| formula | symmetry | system | theory | remark | result |
|---|---|---|---|---|---|
| the fourth transition state in the aqueous cleavage of the Si-O bond of SiF3-OSi(OH)3 (a cluster model of SiO2) by HF | - | 3 further explicit waters, etchant at 1 mol/L, associative path; at this point: Si-O breaks | ωB97M-V/SMD//B3LYP-D4 | - | Wiberg bond order (WBO) of the silicon–oxygen bond to the leaving group 0.03; charge of the central Si in Knizia's intrinsic atomic orbital scheme 2.07 e; IAO partial charge of the leaving oxygen atom -0.90 e |
| SiC | F$\bar{4}$3m | In substituting for Si at the (110) antiphase boundary, after sliding sideways from the ideal structure, charge -1 | PBEsol on r2SCAN geometries | not checked against measurements; the reference site may not be converged | E$_{seg}$ at the site nearest the fault plane, negative for binding 0.201 eV; E$_{seg}$ at the most stable site near the fault, negative for binding -0.232 eV |